Relaxed structures from a DFT study of a neutral Te atom on Si's site in clean Si(001)-2×1, with its top two layers of Ge

They can include metastable forms and reference structures, such as a clean host or a free molecule. Learned potentials proposed many of the starting structures, and made any amorphous part.

A slab (Ge32H32Si191Te), relaxed in r2SCAN+rVV10 with the first 64 atoms held:
256
Lattice="15.3748 0 0 0 15.3748 0 0 0 32.5" pbc="T T F"
H 1.133 1.922 6
H 2.711 1.922 6
H 4.977 1.922 6
H 6.554 1.922 6
H 8.82 1.922 6
H 10.398 1.922 6
H 12.664 1.922 6
H 14.242 1.922 6
H 1.133 5.766 6
H 2.711 5.766 6
H 4.977 5.766 6
H 6.554 5.766 6
H 8.82 5.766 6
H 10.398 5.766 6
H 12.664 5.766 6
H 14.242 5.766 6
H 1.133 9.609 6
H 2.711 9.609 6
H 4.977 9.609 6
H 6.554 9.609 6
H 8.82 9.609 6
H 10.398 9.609 6
H 12.664 9.609 6
H 14.242 9.609 6
H 1.133 13.453 6
H 2.711 13.453 6
H 4.977 13.453 6
H 6.554 13.453 6
H 8.82 13.453 6
H 10.398 13.453 6
H 12.664 13.453 6
H 14.242 13.453 6
Si 0 1.922 6.968
Si 3.844 1.922 6.968
Si 7.687 1.922 6.968
Si 11.531 1.922 6.968
Si 0 5.766 6.968
Si 3.844 5.766 6.968
Si 7.687 5.766 6.968
Si 11.531 5.766 6.968
Si 0 9.609 6.968
Si 3.844 9.609 6.968
Si 7.687 9.609 6.968
Si 11.531 9.609 6.968
Si 0 13.453 6.968
Si 3.844 13.453 6.968
Si 7.687 13.453 6.968
Si 11.531 13.453 6.968
Si 0 0 8.327
Si 3.844 0 8.327
Si 7.687 0 8.327
Si 11.531 0 8.327
Si 0 3.844 8.327
Si 3.844 3.844 8.327
Si 7.687 3.844 8.327
Si 11.531 3.844 8.327
Si 0 7.687 8.327
Si 3.844 7.687 8.327
Si 7.687 7.687 8.327
Si 11.531 7.687 8.327
Si 0 11.531 8.327
Si 3.844 11.531 8.327
Si 7.687 11.531 8.327
Si 11.531 11.531 8.327
Si 1.922 0.002 9.68
Si 5.766 0.001 9.687
Si 9.609 0.001 9.681
Si 13.452 0.001 9.686
Si 1.922 3.843 9.682
Si 5.766 3.843 9.687
Si 9.609 3.843 9.682
Si 13.453 3.843 9.686
Si 1.922 7.685 9.681
Si 5.766 7.686 9.686
Si 9.609 7.686 9.681
Si 13.452 7.686 9.686
Si 1.922 11.532 9.684
Si 5.766 11.532 9.688
Si 9.609 11.532 9.683
Si 13.453 11.532 9.687
Si 1.922 1.922 11.038
Si 5.766 1.923 11.049
Si 9.609 1.922 11.039
Si 13.452 1.923 11.048
Si 1.922 5.764 11.039
Si 5.765 5.765 11.048
Si 9.609 5.764 11.038
Si 13.453 5.764 11.047
Si 1.922 9.605 11.036
Si 5.766 9.608 11.046
Si 9.609 9.608 11.037
Si 13.453 9.608 11.045
Si 1.922 13.458 11.039
Si 5.766 13.455 11.047
Si 9.609 13.455 11.038
Si 13.452 13.455 11.047
Si 0.006 1.921 12.401
Si 3.838 1.924 12.402
Si 7.694 1.922 12.403
Si 11.525 1.923 12.403
Si 0.004 5.763 12.402
Si 3.839 5.763 12.403
Si 7.693 5.763 12.402
Si 11.526 5.763 12.402
Si 0.005 9.604 12.398
Si 3.839 9.605 12.399
Si 7.693 9.607 12.4
Si 11.526 9.608 12.4
Si 0.005 13.46 12.401
Si 3.839 13.459 12.402
Si 7.693 13.458 12.402
Si 11.526 13.458 12.402
Si 0.012 11.531 13.745
Si 3.83 11.53 13.749
Si 0.006 0.005 13.767
Si 3.838 0.007 13.765
Si 7.698 0.003 13.766
Si 11.524 0.004 13.765
Si 0.007 3.84 13.76
Si 3.834 3.843 13.764
Si 7.694 3.843 13.765
Si 11.52 3.844 13.765
Si 0.01 7.683 13.762
Si 3.838 7.683 13.762
Si 7.697 7.684 13.76
Si 11.527 7.685 13.759
Si 7.692 11.531 13.753
Si 11.522 11.532 13.754
Si 1.923 0.005 15.14
Si 5.769 0.009 15.11
Si 9.612 0.006 15.144
Si 13.45 0.008 15.113
Si 1.919 3.843 15.139
Si 5.765 3.836 15.108
Si 9.606 3.84 15.145
Si 13.452 3.834 15.103
Si 1.924 7.686 15.138
Si 5.77 7.678 15.106
Si 9.613 7.682 15.135
Si 13.453 7.679 15.106
Si 1.919 11.533 15.126
Si 5.758 11.532 15.088
Si 9.606 11.537 15.127
Si 13.46 11.534 15.083
Si 5.755 9.61 16.439
Si 13.469 9.616 16.436
Si 5.754 13.449 16.44
Si 13.46 13.446 16.443
Si 1.919 1.926 16.51
Si 5.773 1.926 16.477
Si 9.606 1.926 16.521
Si 13.44 1.928 16.478
Si 1.924 5.764 16.505
Si 5.767 5.755 16.464
Si 9.61 5.765 16.51
Si 13.459 5.751 16.456
Si 1.923 9.614 16.494
Si 9.61 9.611 16.487
Si 1.921 13.451 16.495
Si 9.607 13.452 16.499
Si 3.866 1.926 17.847
Si 15.346 1.925 17.848
Si 11.56 5.733 17.843
Si 3.869 5.759 17.845
Si 15.353 5.765 17.843
Si 3.866 9.618 17.832
Si 7.659 9.638 17.812
Si 15.355 9.617 17.833
Si 11.566 9.653 17.805
Si 11.565 13.447 17.818
Si 3.863 13.45 17.831
Si 7.648 13.456 17.815
Si 15.352 13.455 17.831
Si 7.67 1.932 17.872
Si 11.54 1.938 17.874
Si 7.668 5.739 17.855
Si 7.536 7.707 19.135
Si 11.685 7.71 19.096
Si 3.895 3.845 19.215
Si 15.348 3.848 19.207
Si 3.868 7.694 19.181
Si 15.34 7.696 19.19
Si 3.89 11.534 19.198
Si 7.641 11.542 19.18
Si 11.587 11.542 19.205
Si 15.349 11.537 19.192
Si 3.862 15.37 19.189
Si 7.625 15.356 19.196
Si 11.559 15.353 19.183
Si 15.325 15.371 19.197
Si 7.675 3.844 19.267
Si 11.561 3.851 19.277
Si 9.604 11.51 20.446
Si 9.595 15.236 20.445
Si 1.907 0.001 20.48
Si 1.931 3.847 20.49
Si 1.92 7.694 20.478
Si 1.931 11.536 20.479
Si 9.615 3.697 20.597
Te 9.63 7.466 20.632
Si 13.467 7.698 20.644
Si 5.78 11.531 20.633
Si 13.477 11.54 20.639
Si 5.732 15.364 20.629
Si 13.434 15.365 20.623
Si 5.776 3.829 20.664
Si 13.477 3.84 20.66
Si 5.717 7.686 20.657
Si 9.571 1.714 21.793
Si 1.918 1.922 21.819
Si 1.919 5.776 21.811
Si 1.934 9.614 21.81
Si 9.603 13.373 21.831
Si 1.918 13.455 21.815
Si 9.639 9.718 21.905
Si 5.773 1.894 22.024
Si 13.458 1.901 22.011
Si 5.764 5.758 22.032
Si 13.459 5.774 22.019
Si 5.779 9.618 22.02
Si 13.463 9.623 22.023
Si 5.763 13.448 22.013
Si 13.445 13.46 22.022
Si 9.536 4.85 22.629
Ge 7.762 1.808 23.318
Ge 11.451 1.998 23.291
Ge 0.052 1.779 23.363
Ge 3.789 2.051 23.352
Ge 3.778 5.624 23.355
Ge 0.064 5.909 23.355
Ge 11.558 5.857 23.449
Ge 7.664 6.009 23.425
Ge 0.072 9.473 23.351
Ge 7.755 9.49 23.375
Ge 3.794 9.742 23.356
Ge 11.508 9.771 23.389
Ge 3.786 13.315 23.355
Ge 11.461 13.35 23.353
Ge 0.052 13.589 23.357
Ge 7.73 13.616 23.365
Ge 10.513 0.008 24.214
Ge 0.966 3.841 24.193
Ge 2.873 7.684 24.194
Ge 0.977 11.534 24.194
Ge 8.674 11.57 24.19
Ge 2.87 15.372 24.193
Ge 10.587 7.774 24.358
Ge 8.211 3.854 24.603
Ge 10.767 3.868 24.77
Ge 8.149 0.037 25.044
Ge 3.33 3.836 25.041
Ge 0.507 7.693 25.05
Ge 3.34 11.529 25.044
Ge 11.031 11.572 25.041
Ge 0.508 15.369 25.05
Ge 8.195 7.753 25.118

A slab (Ge32H32Si191Te), relaxed in r2SCAN+rVV10 with the first 64 atoms held:
256
Lattice="15.3748 0 0 0 15.3748 0 0 0 32.5" pbc="T T F"
H 1.133 1.922 6
H 2.711 1.922 6
H 4.977 1.922 6
H 6.554 1.922 6
H 8.82 1.922 6
H 10.398 1.922 6
H 12.664 1.922 6
H 14.242 1.922 6
H 1.133 5.766 6
H 2.711 5.766 6
H 4.977 5.766 6
H 6.554 5.766 6
H 8.82 5.766 6
H 10.398 5.766 6
H 12.664 5.766 6
H 14.242 5.766 6
H 1.133 9.609 6
H 2.711 9.609 6
H 4.977 9.609 6
H 6.554 9.609 6
H 8.82 9.609 6
H 10.398 9.609 6
H 12.664 9.609 6
H 14.242 9.609 6
H 1.133 13.453 6
H 2.711 13.453 6
H 4.977 13.453 6
H 6.554 13.453 6
H 8.82 13.453 6
H 10.398 13.453 6
H 12.664 13.453 6
H 14.242 13.453 6
Si 0 1.922 6.968
Si 3.844 1.922 6.968
Si 7.687 1.922 6.968
Si 11.531 1.922 6.968
Si 0 5.766 6.968
Si 3.844 5.766 6.968
Si 7.687 5.766 6.968
Si 11.531 5.766 6.968
Si 0 9.609 6.968
Si 3.844 9.609 6.968
Si 7.687 9.609 6.968
Si 11.531 9.609 6.968
Si 0 13.453 6.968
Si 3.844 13.453 6.968
Si 7.687 13.453 6.968
Si 11.531 13.453 6.968
Si 0 0 8.327
Si 3.844 0 8.327
Si 7.687 0 8.327
Si 11.531 0 8.327
Si 0 3.844 8.327
Si 3.844 3.844 8.327
Si 7.687 3.844 8.327
Si 11.531 3.844 8.327
Si 0 7.687 8.327
Si 3.844 7.687 8.327
Si 7.687 7.687 8.327
Si 11.531 7.687 8.327
Si 0 11.531 8.327
Si 3.844 11.531 8.327
Si 7.687 11.531 8.327
Si 11.531 11.531 8.327
Si 1.921 -0.001 9.68
Si 5.766 -0.001 9.686
Si 9.609 -0.001 9.681
Si 13.453 -0.001 9.687
Si 1.922 3.843 9.684
Si 5.766 3.843 9.687
Si 9.609 3.843 9.683
Si 13.453 3.843 9.688
Si 1.922 7.69 9.681
Si 5.766 7.689 9.686
Si 9.609 7.689 9.681
Si 13.453 7.689 9.686
Si 1.922 11.532 9.682
Si 5.766 11.532 9.686
Si 9.609 11.532 9.682
Si 13.453 11.531 9.687
Si 1.921 1.917 11.039
Si 5.766 1.919 11.047
Si 9.609 1.92 11.038
Si 13.453 1.919 11.047
Si 1.922 5.77 11.036
Si 5.766 5.767 11.045
Si 9.609 5.767 11.037
Si 13.453 5.767 11.046
Si 1.922 9.611 11.039
Si 5.766 9.61 11.047
Si 9.609 9.61 11.038
Si 13.453 9.61 11.048
Si 1.921 13.453 11.038
Si 5.766 13.452 11.048
Si 9.609 13.453 11.039
Si 13.452 13.452 11.049
Si 0.004 1.915 12.402
Si 3.839 1.915 12.4
Si 7.693 1.917 12.402
Si 11.526 1.917 12.402
Si 0.005 5.77 12.399
Si 3.838 5.771 12.398
Si 7.693 5.767 12.4
Si 11.526 5.768 12.4
Si 0.005 9.612 12.403
Si 3.839 9.612 12.402
Si 7.693 9.612 12.402
Si 11.526 9.612 12.402
Si 0.005 13.451 12.402
Si 3.838 13.454 12.401
Si 7.694 13.452 12.403
Si 11.525 13.453 12.403
Si 0.014 3.844 13.749
Si 3.832 3.844 13.745
Si 7.696 3.843 13.754
Si 11.527 3.844 13.753
Si 0.005 7.692 13.762
Si 3.834 7.692 13.762
Si 7.692 7.69 13.759
Si 11.522 7.691 13.76
Si 0.009 11.532 13.764
Si 3.836 11.535 13.76
Si 7.699 11.531 13.765
Si 11.524 11.532 13.765
Si 0.005 15.368 13.765
Si 3.838 15.369 13.767
Si 7.695 15.371 13.765
Si 11.521 15.371 13.766
Si 1.925 3.842 15.126
Si 5.759 3.841 15.083
Si 9.613 3.838 15.127
Si 13.461 3.843 15.088
Si 1.919 7.689 15.138
Si 5.765 7.695 15.106
Si 9.605 7.693 15.135
Si 13.448 7.697 15.106
Si 1.925 11.532 15.138
Si 5.767 11.541 15.103
Si 9.612 11.534 15.145
Si 13.454 11.539 15.109
Si 1.921 15.37 15.14
Si 5.769 15.367 15.113
Si 9.607 15.368 15.144
Si 13.449 15.366 15.11
Si 5.758 1.929 16.443
Si 13.464 1.925 16.44
Si 5.749 5.759 16.436
Si 13.463 5.765 16.439
Si 1.923 1.924 16.495
Si 9.611 1.922 16.499
Si 1.921 5.761 16.494
Si 9.608 5.764 16.487
Si 1.92 9.611 16.504
Si 5.759 9.624 16.456
Si 9.608 9.61 16.51
Si 13.452 9.62 16.464
Si 1.924 13.449 16.51
Si 5.779 13.446 16.478
Si 9.612 13.449 16.521
Si 13.445 13.449 16.477
Si 3.866 1.92 17.831
Si 7.654 1.928 17.818
Si 11.57 1.918 17.815
Si 15.355 1.924 17.831
Si 7.653 5.722 17.805
Si 11.56 5.737 17.812
Si 3.864 5.758 17.833
Si 15.352 5.757 17.831
Si 3.865 9.61 17.843
Si 7.658 9.642 17.843
Si 15.35 9.616 17.844
Si 3.872 13.45 17.848
Si 15.353 13.448 17.847
Si 11.55 9.636 17.855
Si 7.678 13.437 17.874
Si 11.547 13.443 17.873
Si 7.534 7.665 19.097
Si 11.682 7.668 19.135
Si 3.894 0.004 19.197
Si 7.66 0.022 19.184
Si 11.594 0.019 19.197
Si 15.357 0.005 19.19
Si 3.87 3.838 19.192
Si 7.631 3.833 19.205
Si 11.577 3.833 19.18
Si 15.328 3.84 19.198
Si 3.878 7.679 19.19
Si 15.351 7.68 19.181
Si 3.87 11.526 19.207
Si 15.323 11.53 19.215
Si 7.658 11.524 19.277
Si 11.543 11.531 19.268
Si 9.624 0.139 20.445
Si 9.614 3.866 20.445
Si 1.937 -0.001 20.48
Si 1.913 3.839 20.478
Si 1.923 7.68 20.478
Si 1.912 11.528 20.49
Si 5.785 0.009 20.623
Si 13.487 0.011 20.63
Si 5.742 3.835 20.639
Si 13.439 3.844 20.633
Si 5.752 7.677 20.644
Te 9.589 7.91 20.633
Si 9.602 11.678 20.598
Si 13.501 7.689 20.657
Si 5.741 11.535 20.66
Si 13.442 11.546 20.664
Si 1.925 1.92 21.815
Si 9.615 2.002 21.831
Si 1.909 5.76 21.81
Si 1.923 9.598 21.811
Si 1.926 13.453 21.82
Si 9.647 13.661 21.793
Si 9.579 5.658 21.904
Si 5.773 1.915 22.022
Si 13.455 1.927 22.014
Si 5.755 5.752 22.022
Si 13.439 5.757 22.019
Si 5.759 9.601 22.019
Si 13.454 9.617 22.031
Si 5.761 13.474 22.011
Si 13.445 13.481 22.024
Si 9.679 10.527 22.632
Ge 7.768 13.377 23.292
Ge 11.456 13.565 23.319
Ge 3.792 1.785 23.357
Ge 11.487 1.758 23.366
Ge 7.757 2.027 23.354
Ge 0.058 2.059 23.355
Ge 0.049 5.634 23.355
Ge 7.711 5.605 23.388
Ge 3.772 5.902 23.351
Ge 11.463 5.883 23.373
Ge 11.553 9.367 23.422
Ge 3.779 9.465 23.353
Ge 0.064 9.752 23.355
Ge 0.055 13.324 23.352
Ge 3.792 13.596 23.363
Ge 7.656 9.524 23.456
Ge 0.975 0.002 24.194
Ge 2.866 3.841 24.191
Ge 10.545 3.804 24.192
Ge 0.971 7.692 24.191
Ge 2.878 11.534 24.193
Ge 8.703 15.368 24.215
Ge 8.634 7.604 24.348
Ge 11.009 11.52 24.606
Ge 8.45 11.511 24.778
Ge 0.503 3.846 25.044
Ge 8.186 3.805 25.042
Ge 3.336 7.683 25.05
Ge 0.513 11.539 25.042
Ge 11.067 15.336 25.044
Ge 3.338 0.006 25.05
Ge 11.024 7.622 25.115

A slab (Ge32H32Si191Te), relaxed in r2SCAN+rVV10 with the first 64 atoms held:
256
Lattice="15.3748 0 0 0 15.3748 0 0 0 32.5" pbc="T T F"
H 1.133 1.922 6
H 2.711 1.922 6
H 4.977 1.922 6
H 6.554 1.922 6
H 8.82 1.922 6
H 10.398 1.922 6
H 12.664 1.922 6
H 14.242 1.922 6
H 1.133 5.766 6
H 2.711 5.766 6
H 4.977 5.766 6
H 6.554 5.766 6
H 8.82 5.766 6
H 10.398 5.766 6
H 12.664 5.766 6
H 14.242 5.766 6
H 1.133 9.609 6
H 2.711 9.609 6
H 4.977 9.609 6
H 6.554 9.609 6
H 8.82 9.609 6
H 10.398 9.609 6
H 12.664 9.609 6
H 14.242 9.609 6
H 1.133 13.453 6
H 2.711 13.453 6
H 4.977 13.453 6
H 6.554 13.453 6
H 8.82 13.453 6
H 10.398 13.453 6
H 12.664 13.453 6
H 14.242 13.453 6
Si 0 1.922 6.968
Si 3.844 1.922 6.968
Si 7.687 1.922 6.968
Si 11.531 1.922 6.968
Si 0 5.766 6.968
Si 3.844 5.766 6.968
Si 7.687 5.766 6.968
Si 11.531 5.766 6.968
Si 0 9.609 6.968
Si 3.844 9.609 6.968
Si 7.687 9.609 6.968
Si 11.531 9.609 6.968
Si 0 13.453 6.968
Si 3.844 13.453 6.968
Si 7.687 13.453 6.968
Si 11.531 13.453 6.968
Si 0 0 8.327
Si 3.844 0 8.327
Si 7.687 0 8.327
Si 11.531 0 8.327
Si 0 3.844 8.327
Si 3.844 3.844 8.327
Si 7.687 3.844 8.327
Si 11.531 3.844 8.327
Si 0 7.687 8.327
Si 3.844 7.687 8.327
Si 7.687 7.687 8.327
Si 11.531 7.687 8.327
Si 0 11.531 8.327
Si 3.844 11.531 8.327
Si 7.687 11.531 8.327
Si 11.531 11.531 8.327
Si 1.922 3.844 9.683
Si 5.766 3.843 9.686
Si 9.609 3.842 9.682
Si 13.453 3.843 9.687
Si 1.922 7.689 9.682
Si 5.765 7.69 9.686
Si 9.609 7.69 9.681
Si 13.453 7.689 9.687
Si 1.921 11.534 9.682
Si 5.766 11.534 9.687
Si 9.609 11.533 9.682
Si 13.454 11.534 9.686
Si 1.921 15.373 9.682
Si 5.765 15.373 9.687
Si 9.609 15.372 9.682
Si 13.454 15.371 9.684
Si 1.918 1.92 11.036
Si 5.764 1.921 11.046
Si 9.612 1.919 11.037
Si 13.46 1.917 11.041
Si 1.919 5.767 11.039
Si 5.762 5.767 11.044
Si 9.612 5.767 11.036
Si 13.455 5.766 11.047
Si 1.917 9.613 11.037
Si 5.763 9.611 11.047
Si 9.61 9.611 11.038
Si 13.457 9.613 11.044
Si 1.92 13.454 11.042
Si 9.608 13.453 11.043
Si 5.763 13.454 11.051
Si 13.452 13.453 11.051
Si 0.006 1.92 12.405
Si 3.834 1.914 12.397
Si 7.693 1.913 12.397
Si 11.535 1.907 12.39
Si 0.005 5.768 12.408
Si 3.837 5.768 12.402
Si 7.692 5.767 12.394
Si 11.527 5.766 12.401
Si 0.004 9.614 12.405
Si 3.833 9.621 12.398
Si 7.691 9.617 12.402
Si 11.53 9.622 12.396
Si 0.003 13.455 12.407
Si 3.836 13.454 12.407
Si 7.69 13.454 12.406
Si 11.524 13.452 12.406
Si 7.694 3.843 13.745
Si 11.544 3.831 13.742
Si 11.542 7.698 13.749
Si 0.006 0.001 13.769
Si 3.83 0.001 13.767
Si 7.693 0 13.77
Si 0.008 3.843 13.762
Si 3.817 3.839 13.751
Si 0.008 7.693 13.766
Si 3.817 7.697 13.752
Si 7.694 7.688 13.753
Si 0.004 11.534 13.766
Si 3.827 11.535 13.77
Si 7.689 11.533 13.768
Si 11.52 11.533 13.77
Si 11.526 15.373 13.766
Si 1.92 0.002 15.147
Si 13.452 0.001 15.114
Si 1.916 3.844 15.148
Si 5.76 3.802 15.077
Si 9.621 3.791 15.097
Si 13.456 3.841 15.11
Si 5.757 7.736 15.083
Si 9.62 7.733 15.111
Si 13.455 7.699 15.115
Si 1.914 11.539 15.147
Si 5.759 11.539 15.111
Si 9.601 11.537 15.144
Si 13.45 11.537 15.112
Si 5.761 15.372 15.11
Si 9.611 15.367 15.141
Si 1.918 7.699 15.15
Si 5.555 5.765 16.326
Si 9.832 5.751 16.343
Si 1.912 1.924 16.516
Si 5.746 1.913 16.472
Si 9.618 1.91 16.517
Si 13.453 1.923 16.465
Si 1.901 5.771 16.508
Si 13.469 5.769 16.455
Si 1.91 9.62 16.519
Si 5.746 9.626 16.479
Si 9.611 9.622 16.527
Si 13.452 9.619 16.468
Si 1.914 13.457 16.517
Si 5.756 13.457 16.473
Si 9.605 13.453 16.518
Si 13.45 13.456 16.468
Si 7.658 1.875 17.831
Si 7.653 9.669 17.848
Si 3.854 1.924 17.856
Si 11.559 1.921 17.853
Si 15.343 1.921 17.857
Si 3.818 5.772 17.885
Te 7.664 5.784 17.868
Si 11.603 5.766 17.876
Si 15.345 5.776 17.864
Si 3.851 9.631 17.862
Si 11.558 9.629 17.856
Si 15.342 9.616 17.86
Si 3.859 13.458 17.855
Si 7.655 13.463 17.851
Si 11.553 13.454 17.85
Si 15.344 13.46 17.855
Si 3.86 0.004 19.212
Si 11.553 -0.001 19.207
Si 15.32 0.004 19.223
Si 3.872 3.838 19.227
Si 11.577 3.836 19.224
Si 15.337 3.846 19.209
Si 3.855 7.71 19.216
Si 11.56 7.705 19.204
Si 15.32 7.699 19.226
Si 3.876 11.548 19.234
Si 11.569 11.544 19.229
Si 15.338 11.54 19.214
Si 7.649 11.566 19.233
Si 7.632 15.364 19.238
Si 7.654 3.626 19.378
Si 7.623 7.948 19.429
Si 1.907 0.011 20.504
Si 9.604 0.007 20.504
Si 1.909 3.853 20.511
Si 1.904 7.705 20.515
Si 1.912 11.546 20.511
Si 9.609 11.549 20.513
Si 9.648 3.852 20.554
Si 9.646 7.709 20.555
Si 5.728 0.009 20.659
Si 13.424 0.004 20.651
Si 5.727 3.847 20.707
Si 13.467 3.849 20.66
Si 5.678 7.719 20.721
Si 13.426 7.696 20.658
Si 5.766 11.548 20.667
Si 13.464 11.539 20.657
Si 1.901 1.931 21.841
Si 1.906 5.778 21.834
Si 1.904 9.629 21.847
Si 1.897 13.468 21.838
Si 9.59 13.468 21.844
Si 9.589 1.913 21.856
Si 9.581 5.779 21.867
Si 9.605 9.642 21.863
Si 13.436 1.92 22.033
Si 13.435 5.774 22.035
Si 13.442 9.618 22.039
Si 5.74 13.47 22.05
Si 13.435 13.462 22.036
Si 5.738 1.911 22.068
Si 5.747 5.78 22.072
Si 5.735 9.646 22.077
Ge 0.034 1.785 23.374
Ge 7.729 1.802 23.383
Ge 3.75 2.067 23.393
Ge 11.461 2.061 23.377
Ge 3.754 5.647 23.386
Ge 11.462 5.642 23.385
Ge 0.043 5.902 23.362
Ge 7.73 5.915 23.394
Ge 0.044 9.48 23.374
Ge 7.735 9.498 23.382
Ge 3.749 9.785 23.405
Ge 11.47 9.768 23.385
Ge 3.756 13.33 23.385
Ge 11.459 13.325 23.378
Ge 0.04 13.586 23.364
Ge 7.727 13.607 23.373
Ge 2.825 0.008 24.217
Ge 10.536 0.005 24.208
Ge 0.94 3.843 24.22
Ge 8.634 3.853 24.243
Ge 2.844 7.711 24.221
Ge 10.546 7.707 24.208
Ge 8.642 11.554 24.228
Ge 0.923 11.536 24.264
Ge 8.182 0.011 25.065
Ge 3.3 3.861 25.077
Ge 11 3.85 25.064
Ge 0.486 7.686 25.056
Ge 8.193 7.712 25.068
Ge 3.29 11.563 25.094
Ge 11 11.55 25.072
Ge 0.468 15.37 25.062
